Calculated properties

Chevrel-phase LaMo6Se8; r2SCAN meta-GGA; mean atomic volume 21.3 Å³ per atom
SbTeSe (space group #12); r²SCAN+rVV10; mean atomic volume 30.6 Å³ per atom
GeTa2O6 (space group #2); r2SCAN meta-GGA; mean atomic volume 12.6 Å³ per atom
BiSc3S6 (space group #146); r2SCAN meta-GGA; mean atomic volume 22.5 Å³ per atom
K3Hf6N8 (space group P-31m); r2SCAN meta-GGA; mean atomic volume 14.8 Å³ per atom
Sr2HfO4 (space group #138); PBE0; mean atomic volume 15.2 Å³ per atom
KCr2Te4 (space group #11); r²SCAN+rVV10; mean atomic volume 31.4 Å³ per atom
Ti3Co4Ga (space group #166); r2SCAN meta-GGA; mean atomic volume 12.8 Å³ per atom
La7In3O2 (space group Cmmm); r2SCAN meta-GGA; mean atomic volume 27.1 Å³ per atom
NiGaSi (space group P4/nmm); r2SCAN meta-GGA; mean atomic volume 13.8 Å³ per atom
Lu2CrO6 (space group P21/m); r²SCAN+U; mean atomic volume 12.7 Å³ per atom
Sc5Zr5N4 (space group #164); DFT (PBEsol); mean atomic volume 16.1 Å³ per atom
ZrTeO5 (space group C2/c); r2SCAN meta-GGA; mean atomic volume 12.7 Å³ per atom
Li5Ga11Sb6SiSe12 (space group P1); r²SCAN+rVV10; mean atomic volume 25.4 Å³ per atom
LiGdSe2 (space group #166); r²SCAN+rVV10; mean atomic volume 23.3 Å³ per atom
Lu2HfO4S (space group R-3m); r2SCAN meta-GGA; mean atomic volume 13.6 Å³ per atom
TiSiSb (space group #129); r2SCAN meta-GGA; mean atomic volume 17.9 Å³ per atom
CsBa3Ir6O19 (space group #146); r2SCAN meta-GGA; mean atomic volume 14.7 Å³ per atom
K3NaLa4O8 (space group #166); r2SCAN meta-GGA; mean atomic volume 17.9 Å³ per atom
Hf9TiSnO21 (space group #2); r2SCAN meta-GGA; mean atomic volume 11.8 Å³ per atom
ZrTiCu2GeSi (space group #107); r2SCAN meta-GGA; mean atomic volume 15.1 Å³ per atom
Mg3AsN (space group #194); r2SCAN meta-GGA; mean atomic volume 15.5 Å³ per atom
MgSc8In22TcS48 (space group #1); r2SCAN meta-GGA; mean atomic volume 21.9 Å³ per atom
Ba2Zn(BO3)F3 (space group #160); r2SCAN meta-GGA; mean atomic volume 13.6 Å³ per atom